Calculated properties

bixbyite In2O3 in Ia-3, Cu on In's site, charge -1, spin 1/2, on the In site with 6 O at a mean 2.19 Å, about C2 symmetry, nucleus: In with 6 O at 2.13 to 2.27 Å, 3.41 Å from the atom with the most spin, mean of 2 alike / HSE06 / NQCC of ¹¹⁵In 153 MHz / asymmetry of the EFG tensor 0.78 / spin-up minus spin-down electron count in the atom's Voronoi cell 0.000 electrons
InGaZnO<sub>4</sub> in P2/m, Pt-on-Ga substitution (PtGa), Ga and Zn ordered in rows, charge +2, spin 1/2, about C1 symmetry, nucleus: In with 6 O at 2.13 to 2.25 Å, 3.68 Å from the atom with the most spin / r2SCAN on HSE06 geometries (remark: the sign means little, as η is near 1) / NQCC of ¹¹⁵In 149 MHz